Computed values

At the a fit to the RPA's screening (on r2SCAN's bands) level, La₈Nb₇VO₃₂ (space group #3) shows a screening parameter of 1.39 Å⁻¹.